First-principles data

| crystal | space group | functional | modulus of rigidity [GPa] | elastic modulus [GPa] | Poisson's ratio ν | mass density [g/cm³] | bulk modulus −V(∂P/∂V) [GPa] | A^U |
|---|---|---|---|---|---|---|---|---|
| triclinic Sm<sub>3</sub>Re<sub>2</sub>O<sub>9</sub> | P-1, #2 | r2SCAN | 65.8 | 172 | 0.31 | 8.86 | 149 | 0.29 |